Simulation summary

crystal & space group & theory & computed band gap [eV] \\
\hline
BIn2N3 & P3m1 & SCAN & 0.6 \\